compound, space group, theory, remark, formation energy [eV per atom]
monoclinic K3Nb2S11, C2/c, AM05, doubtful: it includes the strain energy of another functional's geometry, -0.81
orthorhombic As2GeLa6, Amm2, PBEsol, doubtful: it relaxed to a cell whose proportions differ from the given one's by over 8%, -0.89
monoclinic CdPbSe6Sn4, P2/m, PET-OMat-S (machine-learned potential), -, -0.46
tetragonal PtTa2, I4/mmm, PET-OMat-S (machine-learned potential), -, -0.44